| crystal | functional | remark | intrinsic activation energy of the surface step, from the adsorbed reactant [eV] | ETS − E(gas-phase reactant) [eV] |
|---|---|---|---|---|
| AlBrCl2(a) → AlBrCl(a) + Cl(a) on the Al-terminated (110) face of Al3Ta | rev-vdW-DF2 | this method missed its lab check | 0.50 | -1.87 |